First-principles data

Compound & Symmetry & Functional & Result \\
\hline
NaTl2In3Br6 & C2/m, no. 12 & r2SCAN+rVV10 & me* (DOS) 0.61 m_e; conduction-band effective DOS at 300 K 1.2e+19 cm^-3; energy separation to the next conduction band 0.97 eV; hole effective mass 0.97 m_e; hole DOS effective mass 2.2 m_e; effective density of states in the valence band at 300 K 7.9e+19 cm^-3 \\
C20H14CdN16S2 & P-1, no. 2 & r2SCAN+rVV10 & me* (DOS) 4.8 m_e; conduction-band effective DOS at 300 K 2.7e+20 cm^-3; energy separation to the next conduction band 0.02 eV; hole effective mass 34 m_e; hole DOS effective mass 15 m_e; effective density of states in the valence band at 300 K 1.5e+21 cm^-3 \\
BaAgPuS3 & Cmcm, no. 63 & r2SCAN+rVV10 & me* (DOS) 5.0 m_e; conduction-band effective DOS at 300 K 2.8e+20 cm^-3; energy separation to the next conduction band of the same spin 0.03 eV; separation between Ec↑ and Ec↓ 0.66 eV; hole effective mass 1.3 m_e; hole DOS effective mass 0.91 m_e \\
Pr3GdAl4O12 & R32, no. 155 & r2SCAN meta-GGA & me* (DOS) 39 m_e; conduction-band effective DOS at 300 K 6.1e+21 cm^-3; energy separation to the next conduction band of the same spin 0.00 eV; separation between Ec↑ and Ec↓ 0.42 eV; hole effective mass 2.0 m_e; hole DOS effective mass 5.4 m_e \\
Tl2TiS4 & Pbca, no. 61 & r2SCAN+rVV10 & me* (DOS) 4.7 m_e; conduction-band effective DOS at 300 K 2.5e+20 cm^-3; energy separation to the next conduction band 0.00 eV; hole effective mass 1.2 m_e; hole DOS effective mass 4.1 m_e; effective density of states in the valence band at 300 K 2.1e+20 cm^-3 \\
RbLa2AgS4 & Cmcm & r2SCAN+rVV10 & me* (DOS) 1.3 m_e; conduction-band effective DOS at 300 K 3.7e+19 cm^-3; energy separation to the next conduction band 0.00 eV; hole effective mass 1.3 m_e; hole DOS effective mass 2.0 m_e; effective density of states in the valence band at 300 K 7.2e+19 cm^-3 \\
Na2CaPuBr8 & P2/m, no. 10 & r2SCAN+rVV10 & me* (DOS) 8.8 m_e; conduction-band effective DOS at 300 K 6.5e+20 cm^-3; energy separation to the next conduction band of the same spin 0.02 eV; separation between Ec↑ and Ec↓ 1.24 eV; hole effective mass 12 m_e; hole DOS effective mass 6.9 m_e \\
EuLu2Se4 & Pnma, no. 62 & r2SCAN+rVV10 & me* (DOS) 0.62 m_e; conduction-band effective DOS at 300 K 1.2e+19 cm^-3; energy separation to the next conduction band of the same spin 0.28 eV; hole DOS effective mass 38 m_e; effective density of states in the valence band at 300 K 5.9e+21 cm^-3; separation of the two highest valence bands in the VBM spin channel 0.00 eV \\